{"formula": "Au2Al", "sg": "Cmc21", "xc": "PET-MAD-S 1.6 (machine-learned potential)", "lowest optical phonon at the zone centre (negative if imaginary) [cm⁻¹]": 37.86}
{"formula": "α-AuTi", "case": "+2.4% strain along the [001] axis, no transverse cell relaxation", "xc": "PET-OMat-S (machine-learned potential)", "lowest optical phonon at the zone centre (negative if imaginary) [cm⁻¹]": 87.27}